When the N$_\text{P}$-V$_\text{P}$ complex in gallium monophosphide (GaP) (charge 0, spin 1/2, about C1 symmetry, nucleus: P with 4 Ga at 2.35 to 2.38 Å, 6.16 Å from the atom with the most spin) is calculated with DD-PBE0 on HSE06 geometries (remark: this charge is never the stable one; the isotropic part lacks core polarization), the isotropic ³¹P hyperfine coupling constant is 61.9 MHz and the ³¹P anisotropic hyperfine coupling constant b (A∥ = a + 2b) is 7.18 MHz. We ran RPBE ΔSCF on r²SCAN+rVV10 geometries on a C atom (in C4H12NSi; bonded to 2 H, N and C; one of 2 alike) of the adsorbed product of the step N-H* + SiH2(NEt2)2 → N-SiH2(NEt2)* + HNEt2 on TiN(111), with a full layer of NH in the places of the next N (coverage 1.08 per nm²) (remark: its lab check passed, but had no case like this; an idealized termination; the product may have lower forms; the hole is probably overscreened in this small cell) and found that its C 1s core-level binding energy (CLBE, Fermi-level reference, aligned to one measured peak) is 286.98 eV. When the bimolecular gas-phase exchange SiHCl$_2$CH$_3$ + Al(CH$_3$)$_3$ → SiCl$_2$(CH$_3$)$_2$ + AlH(CH$_3$)$_2$ is calculated with PW6B95-D3(BJ)//ωB97X-D3(BJ) (remark: not checked against measurements), the enthalpy barrier at 298 K with respect to the free reactants on the singlet potential energy surface is 71.1 kJ mol⁻¹. When aqueous Ge–Si hydrolysis (cluster: GeH(SiH$_3$)(OH)-SiH$_3$, model for: SiGe, reagent: H2O, assisting species: NH$_3$) (3 further explicit waters, etchant at 1 mol/L, associative path) is calculated with PBE0-D3(BJ)/SMD//B3LYP-D4 (remark: this method missed its lab check), the free energy of the pre-reaction complex with respect to the isolated reactants at 25 °C is 14.7 kJ mol⁻¹, the free energy of intermediate 1 (adduct) at 25 °C with respect to the separated reactants is 53.4 kJ mol⁻¹, the ΔG of TS2 vs. separated reactants (Ge–Si cleavage, 25 °C) is 119.3 kJ mol⁻¹, the free energy of intermediate 2, with the bond cleaved and a new group on the centre, relative to the isolated reactants at 25 °C is 107.8 kJ mol⁻¹, the ΔG(separated reactants → H-transfer TS3) at 25 °C is 115.2 kJ mol⁻¹ and the Gibbs free energy of the product complex relative to the separated reactants at 25 °C is 14.6 kJ mol⁻¹. We ran DD-PBE0 on HSE06 geometries on the P$_\text{Si}$-V$_\text{Zr}$ complex in zircon (ZrSiO$_4$) (charge 0, spin 1/2, about C1 symmetry, nucleus: Zr with 8 O at 2.12 to 2.28 Å, 4.22 Å from the atom with the most spin) (remark: this charge is never the stable one; the isotropic part lacks core polarization) and found that its anisotropic component (A∥ − A$_{iso}$)/2 of the ⁹¹Zr hyperfine tensor is -0.14 MHz. When aqueous Si–Ge hydrolysis (cluster: Si(GeH$_3$)$_3$-GeH$_3$, model for: SiGe, reagent: H2O, assisting species: NH$_3$) (3 further explicit waters, etchant at 1 mol/L, associative path) is calculated with B3LYP-D4/C-PCM (remark: this method missed its lab check; ωB97M-V's barriers for Ge and SiGe are far above those from measured etch rates), the free energy rise between the two structures that determine the ωB97M-V barrier (25 °C) is 105.2 kJ mol⁻¹. When the etch step (*Si)2(*SiF)SiF + F2(g) → (*Si)2SiF2 + *SiF2 (F2 breaking the Si-Si dimer bond; doped with As; As in place of a subsurface Si, two bonds from the site) on (100) silicon with a 2×1 dimer reconstruction and every dimer atom singly F-terminated (1.18 nm² cell) is calculated with r²SCAN+rVV10 (remark: not checked against measurements; a state is metallic, and so sensitive to the k-mesh; for very heavy doping, and the dopant's effect is uncertain by about 0.1 eV), the reaction energy ΔE$_r$ (product relative to isolated reactants) is -8.42 eV. When diffusion of interstitial Br in zinc-blende boron monoarsenide (path: the lowest for long-range travel, charge -1) is calculated with r²SCAN (remark: a rival form or path lies close; not checked against measurements), the migration volume (positive if pressure raises the barrier) is -0.3 Å3, the minimum ∂E$_m$/∂ε$_{biax}$ over orientations, (001) plane, tensile strain positive is -53 meV/%, the strain derivative of the migration barrier for biaxial strain in the (001) plane (tensile positive), maximum over orientations is 117 meV/%, the min. dE_m/dε over orientations (uniaxial stress ∥ [110], tensile ε > 0) is -49 meV/% and the (∂E$_m$/∂ε)_max over orientations, uniaxial stress along [110], tension positive is 165 meV/%. When Y on Al's site next to Zn on Al's site in wurtzite AlN [P63mc] (charge 0, spin 1/2, about Cs symmetry, nucleus: N with 4 Al at 1.89 to 1.90 Å, 2.99 Å from the atom with the most spin, mean of 2 alike) is calculated with HSE, the local p-channel spin population (PAW-sphere projection) is 0.015 electrons. We ran r²SCAN+rVV10 on the 10-cation-layer free-standing (110) slab of NaCl-type GaN (Fm-3m) (2×2 cell, with 5 H2O taken up on each face per 50 Å² cell) (remark: not checked against measurements) and found that its mean Bader charge of the cations in cation layer 1, counted inward from the surface and averaged over the two faces is 1.81 e, its mean Bader charge of the cations in cation layer 2, counted inward from the surface and averaged over the two faces is 1.78 e, its mean Bader charge of the cations in cation layer 3, counted inward from the surface and averaged over the two faces is 1.74 e, its mean Bader charge of the cations in cation layer 4, counted inward from the surface and averaged over the two faces is 1.73 e and its mean Bader charge of the cations in cation layer 5, counted inward from the surface and averaged over the two faces is 1.73 e. We ran r²SCAN+rVV10 on the band of the symmetric Hf-O stretch of OH bonded to two Hf (mixed with the symmetric Hf-O stretch of O bonded to two Hf; 3 modes per cell) at the reacting site before the step (O)2HfCl2* + H2O → (O)2HfCl(OH)* + HCl (earlier: HfCl4 binds at O-H and loses Cl as HCl, then the grafted group loses Cl as HCl to another O-H) on ($\bar{1}$11) facet of monoclinic HfO$_2$ hydroxylated to 2.3 terminal and 2.3 bridging OH sites per nm² (1.3 nm² cell) (remark: not checked against measurements; less sure, as it couples to atoms that were held) and found that its infrared band strength per cell for out-of-plane polarisation is 33 km/mol. When an O vacancy near the interface of amorphous Hf0.5Zr0.5O2 on amorphous SiO2 (5.4 Å into the amorphous SiO2 from interface 1, total charge 0, reaction: Si-Si + H2 → Si-H + H-Si) is calculated with r²SCAN+rVV10 (remark: one path at one site in one model; the products have a lower arrangement; not checked against measurements), the final-state energy relative to the isolated neutral site and gas-phase H$_2$ is 1.45 eV.